Simulation summary

| formula | space group | theory | calculated density [g cm⁻³] | average nearest-neighbor distance [Å] | unit-cell edge length a [Å] | c-axis lattice parameter [Å] | ⟨d⟩ from the W site to its 12 NNs [Å] |
|---|---|---|---|---|---|---|---|
| tetragonal intermetallic WRhPtPd | P4mm | r2SCAN | 16.37 | 2.704 | 2.762 | 7.818 | 2.720 |